Ru at the Σ11 (332)[1-10] symmetric tilt grain boundary in fcc Cu, substituting on the most open Cu site, one solute atom per 1.20 nm²
functional: r2SCAN
remark: this method missed its lab check
E<sub>seg</sub> vs. substitutional solute in bulk Cu (E<sub>seg</sub> < 0: segregation favored): -0.06 eV